DFT results

crystal & case & functional & remark & shortest adsorbate-surface H···H contact (non-bonded) [Å] & maximum adsorption-induced Pt–C bond length change [Å] \\
\hline
Pt(MeCp)Me3 adsorbed on GaN(0001), with OH on three in four of the top Ga atoms and H2O on the rest & coverage 0.95 per nm², intact & r²SCAN+rVV10 & the slab has an unscreened polarization field; the surface is metastable, as it has a lower form & 1.99 & -0.015 \\